Calculations on S1 Se3 [Im$\bar{3}$m, no. 229] with DFT-LDA (remark: doubtful: the cell and its end members may not have kept one structure) yield a mixing enthalpy (reference states: S and Se, both in space group Pm$\bar{3}$m) of 14.82 meV/atom. Calculations on SeS [P4/mmm] with DFT-LDA (remark: doubtful: the cell and its end members may not have kept one structure) yield a mixing enthalpy (reference states: S and Se, both in space group Pm$\bar{3}$m) of 18.08 meV/atom.